Simulation summary

HgTe3Y4 in R-3m, #166
functional: r2SCAN+rVV10
ratio of the second-greatest to the greatest of the three principal plasma energies: 0.86
share of sunlight that a flat surface absorbs: 49 %
transmittance of daylight through a film 10 nm thick: 61 %
plasmonic quality −ε1/ε2 at 633 nm: 0.56
reflectance at 633 nm: 49 %
contrast of the reflectance between polarisations at 633 nm: 0 points

Rb2Zn3S4 in Ibam, (001) surface
functional: r2SCAN
ionization potential: 2.76 eV

hatchite (AgAs2PbS5Tl)
functional: r2SCANh
computed band gap: 2.26 eV

Ba3O8Ta2 in I41/a, #88, temperature: 300
functional: PBEsol
lattice thermal conductivity in its best direction at 300 K by the Boltzmann equation in PBEsol: 1.52 W/(m K)
mean lattice thermal conductivity with one isotope of each element at 300 K by the Boltzmann equation in PBEsol: 1.46 W/(m K)
share of the heat-carrying phonons' scattering that is by four-phonon collisions at 300 K by the Boltzmann equation in PBEsol: 5.3 %
free path beyond which half of the heat is carried at 300 K by the Boltzmann equation in PBEsol: 23.8 nm
lattice thermal conductivity along a at 300 K by the Boltzmann equation in PBEsol: 1.52 W/(m K)
lattice thermal conductivity along b at 300 K by the Boltzmann equation in PBEsol: 1.52 W/(m K)

Ag2HgS2Se2Si in P1, #1
functional: r2SCAN+rVV10
net moment: 0.00 μB per atom

Zr6MnZn5 in P4/mmm, (101) surface
functional: r2SCAN
surface energy: 1.91 J/m²

Gd3CuO6 in P-1
functional: r2SCAN
volume: 13.4 Å³ per atom

CuF2Li in R-3m, #166, (11-20) facet
functional: r2SCAN
surface energy: 0.44 J/m²

AlInSe4Zn in I-4, #82, (1 0 0) facet
functional: r2SCAN
surface energy: 0.50 J/m²

B6CaO18SnSr6 in R-3, #148
functional: r2SCAN with the gap of HSE06, with independent particles
film's extinction coefficient k at 365 nm: 0.00
film's refractive index n at 365 nm: 1.75

Na2ZnSiO4 (sodium zinc orthosilicate) in Pc, #7
functional: DD-r2SCANH with spin-orbit coupling
computed band gap: 7.42 eV

GaO3Si in P21, #4
functional: PBEsol
shear modulus: 31 GPa
Young's modulus: 73 GPa

Fe8Si in C2/m, #12, (6 0 1) facet
functional: r2SCAN
surface energy: 2.44 J/m²

Sb2SnTe4 in R-3m, #166
functional: r2SCAN
net moment: 0.00 μB per atom

CdMn2Ti3 in P4/mmm, #123
functional: r2SCAN
computed band gap: 0.00 eV

Al5Sb3Te3 in Pmm2, #25, (1 3 2) facet
functional: r2SCAN
surface energy: 0.54 J/m²